With MACE-MPA-0 (machine-learned potential), we obtain for La₄Zn₂Al (R3̄m, #166) an enthalpy of formation of -0.22 eV atom⁻¹.

With r2SCAN meta-GGA, we obtain for Sc2GaAlN4 (I-4) (+1.5% uniaxial strain along [110]) an atomic volume of 12.6 Å3/atom.